Relaxed structures from a DFT study of the reaction N2H4(g) → N2H3* + H* (dissociative adsorption; N2H3 goes to the In atom and H to the N atom) at two bonded surface atoms (bare In and bare N) on clean InN(11-20)

They can include metastable forms and reference structures, such as a clean host or a free molecule. Learned potentials proposed many of the starting structures, and made any amorphous part.

A slab (H20In40N42), relaxed in r2SCAN+rVV10 with the first 32 atoms held:
102
Lattice="12.2549 0 0 0 11.4112 0 0 0 25" pbc="T T F"
H 4.277 2.294 6
H 10.405 2.294 6
H 1.85 5.147 6
H 7.978 5.147 6
H 4.277 8 6
H 10.405 8 6
H 1.85 10.852 6
H 7.978 10.852 6
H 1.5 2.487 6.607
H 7.627 2.487 6.607
H 4.628 5.34 6.607
H 10.755 5.34 6.607
H 1.5 8.193 6.607
H 7.627 8.193 6.607
H 4.628 11.046 6.607
H 10.755 11.046 6.607
In 1.021 0 7.436
In 7.149 0 7.436
N 1.021 2.165 7.436
N 7.149 2.165 7.436
In 5.106 2.853 7.436
In 11.234 2.853 7.436
N 5.106 5.018 7.436
N 11.234 5.018 7.436
In 1.021 5.706 7.436
In 7.149 5.706 7.436
N 1.021 7.87 7.436
N 7.149 7.87 7.436
In 5.106 8.558 7.436
In 11.234 8.558 7.436
N 5.106 10.723 7.436
N 11.234 10.723 7.436
In 4.054 0.037 9.193
In 10.185 0.038 9.196
N 4.11 2.2 9.228
N 10.242 2.2 9.231
In 2.068 2.896 9.195
In 8.202 2.89 9.193
N 2.009 5.058 9.234
N 8.144 5.053 9.229
In 4.052 5.742 9.193
In 10.187 5.743 9.198
N 4.112 7.905 9.23
N 10.239 7.906 9.23
In 2.068 8.594 9.197
In 8.2 8.596 9.196
N 2.015 10.757 9.229
N 8.143 10.759 9.23
In 0.999 0.042 10.976
In 7.135 0.043 10.979
N 1.042 2.208 10.963
N 7.182 2.212 10.971
In 5.134 2.895 10.965
In 11.251 2.901 10.98
N 5.098 5.063 10.96
N 11.198 5.066 10.974
In 0.992 5.752 10.994
In 7.146 5.755 10.98
N 1.039 7.92 10.964
N 7.177 7.921 10.973
In 5.128 8.604 10.973
In 11.247 8.602 10.981
N 5.086 10.772 10.964
N 11.205 10.77 10.968
N 4.089 2.199 12.743
N 2.032 5.058 12.745
In 4.053 5.742 12.746
In 4.058 0.039 12.774
In 10.198 0.035 12.793
N 10.229 2.198 12.769
In 2.059 2.903 12.771
In 8.204 2.896 12.785
N 8.164 5.058 12.776
In 10.219 5.747 12.818
N 4.088 7.902 12.753
N 10.221 7.908 12.77
In 2.048 8.589 12.787
In 8.194 8.591 12.797
N 2.035 10.757 12.756
N 8.165 10.754 12.765
In 0.844 0.179 14.33
In 6.971 0.175 14.328
In 5.286 3.006 14.307
In 11.427 3.036 14.338
In 6.944 5.868 14.328
In 5.278 8.742 14.316
In 11.443 8.72 14.332
N 7.191 2.219 14.545
In 0.943 5.821 14.466
N 7.166 7.906 14.55
N 5.062 10.781 14.544
N 11.202 10.765 14.547
N 1.084 2.221 14.555
N 5.022 5.053 14.561
N 11.236 5.073 14.551
N 1.08 7.916 14.555
H 3.412 5.2 15.583
N 2.523 5.446 16.071
H 2.331 7.42 16.254
H 2.289 4.696 16.714
N 2.699 6.661 16.837
H 3.696 6.805 16.97

A slab (H20In40N42), relaxed in r2SCAN+rVV10 with the first 32 atoms held:
102
Lattice="12.2549 0 0 0 11.4112 0 0 0 25" pbc="T T F"
H 4.277 2.294 6
H 10.405 2.294 6
H 1.85 5.147 6
H 7.978 5.147 6
H 4.277 8 6
H 10.405 8 6
H 1.85 10.852 6
H 7.978 10.852 6
H 1.5 2.487 6.607
H 7.627 2.487 6.607
H 4.628 5.34 6.607
H 10.755 5.34 6.607
H 1.5 8.193 6.607
H 7.627 8.193 6.607
H 4.628 11.046 6.607
H 10.755 11.046 6.607
In 1.021 0 7.436
In 7.149 0 7.436
N 1.021 2.165 7.436
N 7.149 2.165 7.436
In 5.106 2.853 7.436
In 11.234 2.853 7.436
N 5.106 5.018 7.436
N 11.234 5.018 7.436
In 1.021 5.706 7.436
In 7.149 5.706 7.436
N 1.021 7.87 7.436
N 7.149 7.87 7.436
In 5.106 8.558 7.436
In 11.234 8.558 7.436
N 5.106 10.723 7.436
N 11.234 10.723 7.436
In 4.046 0.037 9.19
In 10.185 0.047 9.195
N 4.095 2.199 9.222
N 10.241 2.209 9.239
In 2.056 2.897 9.203
In 8.199 2.896 9.187
N 2.026 5.06 9.229
N 8.141 5.056 9.228
In 4.064 5.742 9.197
In 10.186 5.739 9.19
N 4.114 7.905 9.233
N 10.247 7.904 9.23
In 2.07 8.596 9.199
In 8.206 8.591 9.192
N 2.008 10.76 9.237
N 8.146 10.753 9.222
N 7.13 2.182 10.931
N 11.248 5.061 10.934
In 7.121 0.016 10.963
In 1.003 0.058 10.988
N 1.045 2.223 10.98
In 5.09 2.878 10.973
In 11.249 2.893 11.013
N 5.099 5.046 10.975
In 1.03 5.761 10.983
In 7.142 5.76 10.993
N 1.062 7.932 10.986
N 7.169 7.924 10.959
In 5.127 8.611 10.975
In 11.263 8.618 10.971
N 5.059 10.778 10.975
N 11.212 10.783 10.964
In 8.191 2.887 12.684
N 8.177 5.032 12.71
In 10.215 5.746 12.722
In 4.123 5.772 12.75
N 10.233 7.91 12.738
N 8.173 10.712 12.729
In 4.042 0.018 12.805
In 10.189 0.045 12.782
N 4.016 2.201 12.773
N 10.207 2.207 12.776
In 1.956 2.911 12.847
N 2.107 5.065 12.763
N 4.103 7.914 12.771
In 8.193 8.537 12.798
In 2.073 8.637 12.809
N 1.999 10.801 12.804
In 6.989 0.107 14.287
In 5.263 2.911 14.3
In 0.882 5.915 14.292
In 5.374 8.664 14.325
In 11.426 8.71 14.328
In 0.757 0.244 14.358
N 7.173 2.166 14.469
N 5.252 5.024 14.5
N 11.244 5.187 14.479
N 7.225 7.788 14.548
N 5.093 10.713 14.53
N 0.868 2.293 14.572
In 11.138 3.1 14.553
In 7.395 5.685 14.636
N 1.101 7.953 14.574
N 11.151 10.745 14.552
H 4.761 5.326 15.344
H 8.44 2.849 15.519
N 9.223 3.411 15.924
H 9.605 5.339 15.892
N 8.755 4.794 16.062
H 9.36 3.066 16.871
